First-principles data

[HSE] monoclinic Cs₂Ba₂SnTe [P2₁/m]: calculated band gap = 0.72 eV